Simulation summary

1. Tl3PmTb2S6 (C2/m): r2SCAN+rVV10 electron effective mass along a 0.63 m_0, electron effective mass along the b axis 0.66 m_0, electron effective mass perpendicular to the ab plane 5.2 m_0
2. triclinic LiInNb3Cl9 (P-1, triclinic): DFT-r2SCAN electron effective mass at 19° from the normal to the bc plane 7.9 m_0, effective electron mass at 10° to the [011] direction 14 m_0, effective electron mass at 22° to the [01−1] direction 24 m_0
3. monoclinic Ba3NF3 (P21/m, monoclinic): DFT-r2SCAN electron effective mass along a 0.43 m_0, electron effective mass along the b axis 0.54 m_0, electron effective mass perpendicular to the ab plane 14 m_0
4. rhombohedral RbCmSe2 (R-3m, rhombohedral): r2SCAN+rVV10 me* (∥ ab) 0.58 m_0, electron mass parallel to the c-axis 0.87 m_0
5. NiSnTaO6 (P42nm): r2SCAN+U me* (∥ ab) 4.3 m_0, electron mass parallel to the c-axis 2.6 m_0
6. triclinic Ga2Br2Cl (P-1, triclinic): r2SCAN+rVV10 effective electron mass at 7° to the [10−1] direction 0.37 m_0, conduction-band effective mass 8° off the ac-plane normal 1.3 m_0, effective electron mass at 12° to the [101] direction 2.0 m_0
7. orthorhombic TlBa2Cu2CmO7 (Pmm2, orthorhombic): DFT-r2SCAN electron effective mass along a 0.66 m_0, electron mass parallel to the c-axis 0.71 m_0
8. rhombohedral (CS2)(S12) (R-3m, rhombohedral): r2SCAN+rVV10 me* (∥ ab) 0.59 m_0, electron mass parallel to the c-axis 1.1 m_0
9. monoclinic LaBi3Te6 (P21/m, monoclinic): r2SCAN+rVV10 effective mass of electrons at an angle of 17° to the crystallographic a axis 0.27 m_0, electron effective mass along the b axis 1.2 m_0, effective mass of electrons at an angle of 17° to the normal of the ab plane 1.2 m_0
10. triclinic C4H14MnN8O6 (P-1, triclinic): r2SCAN+rVV10 effective electron mass at 16° to the [1−10] direction 2.6 m_0, effective electron mass at 20° to the [110] direction 14 m_0, effective electron mass at 5° to the c direction 23 m_0
11. monoclinic KRhP4O12 (C2/m, monoclinic): DFT-r2SCAN electron mass parallel to the c-axis 2.7 m_0
12. orthorhombic KNaCe2S4 (Imma, orthorhombic): r2SCAN+rVV10 electron effective mass along a 0.86 m_0, electron effective mass along the b axis 0.88 m_0, electron mass parallel to the c-axis 0.90 m_0
13. monoclinic Rb2Ag2SiS4 (C2/c, monoclinic): r2SCAN+rVV10 effective mass of electrons at an angle of 8° to the normal of the ab plane 0.29 m_0, electron effective mass along the b axis 0.42 m_0, effective mass of electrons at an angle of 8° to the crystallographic a axis 0.46 m_0
14. orthorhombic TlAgTeO3 (Iba2, orthorhombic): r2SCAN+rVV10 electron mass parallel to the c-axis 0.62 m_0, electron effective mass along a 0.63 m_0, electron effective mass along the b axis 0.79 m_0
15. LiFeSi2O6 pyroxene (P21/c, monoclinic): r2SCAN+U electron mass parallel to the c-axis 10 m_0
16. tetragonal CaMnFeF6 (P42nm, tetragonal): r2SCAN+U me* (∥ ab) 0.59 m_0, electron mass parallel to the c-axis 0.53 m_0